## Ge3Si3N8 [R3], keeping the Hf3Si3N8 lattice
DFT (PBE) results
remark: without LO-TO splitting
highest zone-center phonon: 810 cm-1